First-principles data

In experiments on unstrained KNbO3 (orthorhombic, Amm2), the density is 4.617 g/cm³. We ran PBE on rhombohedral potassium niobate (space group R3m) (-1% uniaxial strain along [0001]) and found that its lattice constant a is 5.745 Å, its lattice constant c is 6.989 Å, its density is 4.489 g/cm³, its mean distance to the nearest neighbour is 2.071 Å, its shortest distance from Nb to its first shell of neighbours is 1.896 Å and its longest distance from Nb to its first shell of neighbours is 1.896 Å.
When gallium niobate (space group I$\bar{4}$m2) is calculated with PBEsol, the hole mass (harmonic mean over directions) is 1.211 m_e, the shear modulus (Hill average) is 48.03 GPa, the Young's modulus (Hill average) is 132.3 GPa, the elastic constant C11 is 326.6 GPa and the elastic constant C12 is 136.1 GPa.